First-principles data

## Li4FeW2SbO12 (P1)
r²SCAN+U results
ΔHf: -2.12 eV/atom

## Rh3Rb2S4 (No. 69)
r2SCAN results
ΔHf: -0.83 eV/atom

## C10H10Br2N2O3 (P-1)
r²SCAN+rVV10 results
ΔHf: -0.24 eV/atom

## Pt4IrNi7 (No. 164)
r2SCAN results
ΔHf: -0.04 eV/atom

## C9H14O3 (P-1)
r²SCAN+rVV10 results
ΔHf: -0.32 eV/atom

## BaSO4-type sodium borohydride
r2SCAN results
ΔHf: -0.38 eV/atom
observed: NaBH4 (Fm-3m): formation enthalpy = -43.82 kcal/mol (298 K)

## MgBi4O8 (No. 2)
r2SCAN results
ΔHf: -1.38 eV/atom

## C9H18ClN (No. 4)
r²SCAN+rVV10 results
ΔHf: -0.17 eV/atom

## Sr3CdO4 (Cmmm)
r2SCAN results
ΔHf: -2.52 eV/atom

## Zn2Pd3Fe (No. 123)
r2SCAN results
ΔHf: -0.42 eV/atom

## PuScRa2O6 (No. 225)
r²SCAN+U results
ΔHf: -3.35 eV/atom

## TiZrSi (No. 139)
r2SCAN results
ΔHf: -0.83 eV/atom

## In3ZnMg12 (No. 123)
r2SCAN results
ΔHf: -0.08 eV/atom

## PaPtNaS3 (No. 63)
r2SCAN results
ΔHf: -1.42 eV/atom

## Remeika phase Co4Yb3Ge13
r2SCAN results
ΔHf: -0.27 eV/atom

## FeZrSb (No. 186)
r2SCAN results
ΔHf: -0.40 eV/atom

## Fe8Sc3Y (No. 160)
r2SCAN results
ΔHf: -0.10 eV/atom

## LaNaK2F6 (No. 14)
r2SCAN results
ΔHf: -3.52 eV/atom

## LaCuW2O8 (P-1)
r2SCAN results
ΔHf: -2.46 eV/atom

## Bi2Tl3Cl9 (No. 150)
r²SCAN+rVV10 results
ΔHf: -1.21 eV/atom

## Na2Te2O5 (C2/c)
r2SCAN results
ΔHf: -1.45 eV/atom

## Pt4PdSb2 (No. 123)
r2SCAN results
ΔHf: -0.28 eV/atom

## SnBa2TeSe5 (No. 36)
r²SCAN+rVV10 results
ΔHf: -1.21 eV/atom

## Rb3Sr2NpO6 (C2/m)
r2SCAN results
ΔHf: -2.63 eV/atom